Computed values

[r2SCAN+rVV10] methylated amorphous SiO2 with 2.8 Si-CH3/nm² and 1.4 OH/nm² (model of SiOCH), H2O adsorbed on a full inhibitor layer of acetic acid (bound by AcOH + OH* → C2H3O2* + H2O; 0.7 per nm²), 1.45 nm² cell (remark: one patch of a glass that a learned potential made; the slab may have a lower form): change in surface dipole moment per simulation cell upon adsorption (positive when its positive end faces outward) = -0.19 e Å, vibrational zero-point term in the adsorption energy = 0.09 eV, entropy of adsorption in the harmonic approximation at 250 °C and 1 bar = -127 J/(mol K)